Computed values

Compound & Symmetry & System & measured & Method & Remark & Calculated largest energy gap near the Fermi level [eV] & Calculated energy gap between occupied and unoccupied states [eV] \\
\hline
chalcopyrite-type ZnSiP$_2$ & - & substitutional Ir impurity at the Si site, sublattice concentration 1/10 & undoped ZnSiP2 (chalcopyrite, I-42d): band gap = 2.07 eV & LDA & doubtful: the moment doesn't fit the electron count, so bands are partly filled on this k-mesh & 0.600 & 0.000 \\
Cu$_2$CdSiSe$_2$Te$_2$ & #5 & - & - & DSH & - & 1.417 & 1.417 \\